DFT results

| crystal | space group | functional | remark | result |
|---|---|---|---|---|
| monoclinic PuAg3Br2F6 | C2/m | r2SCAN+U | - | formation energy per atom -2.02 eV atom⁻¹ |
| orthorhombic ReYNa2N4 | I2_12_12_1 | HSE06 | - | theoretical direct gap E_g^dir 2.56 eV; theoretical fundamental gap including spin–orbit effects 2.54 eV; theoretical smallest direct gap including spin–orbit coupling (SOC) 2.56 eV |
| triclinic C11H17ClO2 | P-1 | r2SCAN+rVV10 | - | V_zz(Cl) 33.2 ×10²¹ V/m²; Cl-site field-gradient asymmetry parameter 0.14; absolute value of the nuclear quadrupole coupling constant of chlorine 65.5 MHz; position of the highest-frequency peak in the chlorine NQR spectrum 32.9 MHz |
| trigonal cobaltous bromide | P-3m1 | r2SCAN+U+rVV10 | - | average partial charge on cobalt by Bader partitioning 1.13 e; average partial charge on bromine by Bader partitioning -0.57 e |
| tetragonal NiTcLaSi2 | I-4m2 | r2SCAN | - | formation energy per atom -0.73 eV atom⁻¹ |
| monoclinic Al3Au2MgCa2 | Cm | r2SCAN | - | worst-axis ρ_0λ 21.8 ×10⁻¹⁶ Ω m² |
| hcp elemental magnesium | - | r2SCAN | - | interband ε_2 at 0.5 eV 9.0; interband ε_2 at 0.75 eV 99; interband ε_2 at 1 eV 125; interband ε_2 at 1.25 eV 41; interband ε_2 at 1.5 eV 20; interband ε_2 at 2 eV 6.9 |
| tetragonal NiMoNb6 | I4/mmm | r2SCAN | - | mean Bader atomic volume of niobium 16.7 Å³; mean Bader atomic volume of molybdenum 18.9 Å³; mean Bader atomic volume of nickel 15.7 Å³ |
| Sr3Ni4P4 | Immm | r2SCAN | - | colour parameter L* 69; CIE 1976 a* coordinate 2; yellowness (b*) 3; CIELAB chroma C* 3 |
| orthorhombic C8H20Cl3NPd | Immm | r2SCAN+rVV10 | - | formation energy per atom -0.28 eV atom⁻¹ |
| monoclinic Pt2ScY | P2_1/m | r2SCAN | - | colour parameter L* 80; CIE 1976 a* coordinate -2; yellowness (b*) 13; CIELAB chroma C* 13 |
| tetragonal AuBa8Sb5 | I-4 | r2SCAN+rVV10 | - | energy above the convex hull 0.0 meV atom⁻¹; E_coh 3.80 eV atom⁻¹; crystallographic density D_x 5.62 g/cm3; formation energy per atom including spin-orbit coupling -1.250 eV atom⁻¹ |
| tetragonal GaAgNaF6 | P4_2nm | r2SCAN | - | per-atom electron population of the occupied Ag(4d) states 9.3; occupied Ag 4d band centre relative to the VBM -2.33 eV; per-atom electron population of the occupied Ga(4s) states 0.4; occupied Ga 4s band centre relative to the VBM -6.29 eV; per-atom electron population of the occupied Ga(4p) states 0.5; occupied Ga 4p band centre relative to the VBM -4.22 eV |
| orthorhombic FeW3B3 | Cmcm | r2SCAN | - | modulus of rigidity 202 GPa; Young's modulus of elasticity 505 GPa; ν 0.25; crystallographic density D_x 14.7 g/cm3; K 337 GPa; A^U 0.24 |
| orthorhombic Pt5PdMg6 | Cmmm | r2SCAN | - | worst-axis ρ_0λ 15.9 ×10⁻¹⁶ Ω m² |
| monoclinic Mo4WNb | C2/m | r2SCAN | - | plasma frequency 7.20 eV; root mean square (RMS) electron velocity on the Fermi surface 8.31 ×10⁵ m/s; resistivity–mean free path product (ρλ) 8.33 ×10⁻¹⁶ Ω m²; minimum unscreened plasma frequency 6.93 eV; highest plasma frequency ω_p in any direction 7.33 eV; resistivity × MFP along the best axis 8.17 ×10⁻¹⁶ Ω m² |
| tetragonal Ga4CuPd3Y2 | P-4m2 | r2SCAN | - | shortest Pd–Ga distance 2.45 angstrom; shortest Cu–Ga distance 2.47 angstrom; shortest Y–Pd distance 3.17 angstrom |
| monoclinic BiCo2Ti8 | C2/m | r2SCAN | - | highest spin moment in any atom-centred sphere 0.63 Bohr magnetons |
| monoclinic PuLi2Cs2Te4 | C2/m | r2SCAN+rVV10 | - | energy separation to the next valence band of the same spin 0.04 eV |
| tetragonal Co2SrSb2 | I4/mmm | r2SCAN | - | colour parameter L* 71; CIE 1976 a* coordinate -1; yellowness (b*) 11; CIELAB chroma C* 11 |
| cubic La8GeSe7 | Fm-3m | r2SCAN+rVV10 | - | real part of the dielectric constant at a wavelength of 633 nm 1.5; imaginary part of the dielectric function at 633 nm 4.7 |
| trigonal SnAu4MgLa2 | P-3m1 | r2SCAN | - | volume-normalised absorption cross-section of a small spherical particle in water over 400–700 nm 23 μm²/μm³; volume-normalised absorption cross-section of a small spherical particle in water over 700–1350 nm 6.6 μm²/μm³ |
| PtAu2F8 | P-1 | r2SCAN+rVV10 | - | elastic tensor component C45 6.6 GPa; elastic tensor component C46 -0.6 GPa; elastic tensor component C56 -2.3 GPa |
| orthorhombic In3Pt3Sr | Pmmn | r2SCAN | - | real part of the dielectric constant at a wavelength of 633 nm -10; imaginary part of the dielectric function at 633 nm 14 |
| Li4Co3OF11 | P1 | r2SCAN+U | - | energy above the convex hull 78 meV atom⁻¹; crystallographic density D_x 3.69 g/cm3 |
| orthorhombic ZrRb2SiO5 | Pnma | r2SCAN | - | energy spacing of the two uppermost valence bands 0.00 eV |
| orthorhombic SnGa2Ag3 | Cmcm | r2SCAN | - | formation energy per atom 0.09 eV atom⁻¹ |
| monoclinic IrNbTi4 | C2/m | r2SCAN | - | Fermi-level density of states g(E_F) in the presence of SOC 1.05 per eV per atom; cohesive energy per atom with spin-orbit coupling (SOC) 5.61 eV atom⁻¹ |
| monoclinic Ga4Ni2La3 | C2/m | r2SCAN | - | energy width ΔE of the hyperbolic window 0.00 eV; mean imaginary part of the interband dielectric function from 800 to 2500 nm 40 |
| hexagonal Bi2IrMg6 | P-62m | r2SCAN | metallic, and in good metals electrons carry most of the heat | ratio of bulk modulus to shear modulus 5.40; v_l 3.18 km s⁻¹; shear sound velocity 1.22 km s⁻¹; mean sound speed 1.39 km s⁻¹; T_D 146 K; lower limit of lattice thermal conductivity 0.39 W m⁻¹ K⁻¹ |
| triclinic V2Y2O7 | P-1 | r2SCAN+U | - | average electron effective mass 7.50 m0 |
| K2FeSnCl6 | P-1 | r2SCAN+U+rVV10 | - | magnetic moment per atom 0.00 Bohr magnetons per atom |